First-principles data

| formula | space group | theory | result |
|---|---|---|---|
| AgK2S4Sb | Pnn2 | r²SCAN+rVV10 | electron density of states mass 0.49 m_e; effective density of conduction states at 300 K 8.5e+18 per cm³; distance to the next conduction band 0.10 eV; hole mass 0.77 m_e; hole density of states mass 1.2 m_e; effective density of valence states at 300 K 3.1e+19 per cm³ |
| NaRhSe2 | P-3m1 | r2SCAN | electron density of states mass 1.1 m_e; effective density of conduction states at 300 K 3e+19 per cm³; distance to the next conduction band 1.23 eV; hole mass 1.5 m_e; hole density of states mass 6.8 m_e; effective density of valence states at 300 K 4.4e+20 per cm³ |
| Br6MgNpRb | P-31c | r²SCAN+rVV10 | electron density of states mass 22 m_e; effective density of conduction states at 300 K 2.6e+21 per cm³; distance to the next conduction band of its spin 0.00 eV; distance to the conduction bottom of the other spin 0.84 eV; hole mass 30 m_e; hole density of states mass 13 m_e |
| Rb3Bi2PuTe6 | C2/m | r²SCAN+rVV10 | electron density of states mass 12 m_e; effective density of conduction states at 300 K 9.9e+20 per cm³; distance to the next conduction band of its spin 0.00 eV; hole density of states mass 18 m_e; effective density of valence states at 300 K 1.8e+21 per cm³; distance to the next valence band of its spin 0.12 eV |
| Cm5Tc2O12 | C2/m | r2SCAN | electron density of states mass 15 m_e; effective density of conduction states at 300 K 1.5e+21 per cm³; distance to the next conduction band of its spin 1.01 eV; hole mass 6.4 m_e; hole density of states mass 7.8 m_e; effective density of valence states at 300 K 5.5e+20 per cm³ |
| PbCu(CO3)2 | P-1 | r2SCAN | electron density of states mass 16 m_e; effective density of conduction states at 300 K 1.6e+21 per cm³; distance to the next conduction band of its spin 2.81 eV; hole mass 3.7 m_e; hole density of states mass 4.5 m_e; effective density of valence states at 300 K 2.4e+20 per cm³ |
| GeIn2Na2Se6 | Cc | r²SCAN+rVV10 | electron density of states mass 0.35 m_e; effective density of conduction states at 300 K 5.2e+18 per cm³; distance to the next conduction band 0.28 eV; hole mass 1.4 m_e; hole density of states mass 3.9 m_e; effective density of valence states at 300 K 1.9e+20 per cm³ |
| CaO5Sr4 | I4/m | r2SCAN | electron density of states mass 1.2 m_e; effective density of conduction states at 300 K 3.2e+19 per cm³; distance to the next conduction band 0.78 eV; hole mass 1.5 m_e; hole density of states mass 4.5 m_e; effective density of valence states at 300 K 2.4e+20 per cm³ |
| Am2CuO14S2Te2 | P-1 | r2SCAN | electron density of states mass 14 m_e; effective density of conduction states at 300 K 1.3e+21 per cm³; distance to the next conduction band of its spin 0.00 eV; distance to the conduction bottom of the other spin 2.40 eV; hole mass 40 m_e; hole density of states mass 10 m_e |
| BaRuO4Br | C2/m | r2SCAN | electron density of states mass 17 m_e; effective density of conduction states at 300 K 1.8e+21 per cm³; distance to the next conduction band of its spin 0.00 eV; hole mass 3.6 m_e; hole density of states mass 7.2 m_e; effective density of valence states at 300 K 4.8e+20 per cm³ |
| Bi11Co2O20 | P1 | r²SCAN+U | electron density of states mass 3.0 m_e; effective density of conduction states at 300 K 1.3e+20 per cm³; distance to the next conduction band of its spin 0.07 eV; distance to the conduction bottom of the other spin 0.17 eV; hole mass 1.7 m_e; hole density of states mass 1.0 m_e |
| Br8Na6Pb | Fm-3m | r²SCAN+rVV10 | electron density of states mass 1.9 m_e; effective density of conduction states at 300 K 6.8e+19 per cm³; distance to the next conduction band 0.38 eV; hole mass 2.2 m_e; hole density of states mass 8.2 m_e; effective density of valence states at 300 K 5.9e+20 per cm³ |